DFT results

amorphous HfO2 surface at a coverage of 6.7 OH per nm², surface O atom (bonded to 2 Hf, and to Si of the adsorbate; 1.3 Å below the adsorbate-free surface's top heavy atom) beside intact adsorbed SiMeCl3, adsorbate coverage of 0.84 per nm²; r2SCAN+rVV10 (remark: one small patch, and a learned potential made the glass; at best metastable, as a reacted form is lower; a bond of the surface opens); shortest O–Hf bond length: 2.14 Å; maximum O–Hf bond length: 2.23 Å; oxygen–silicon bond distance to the adsorbate: 1.64 Å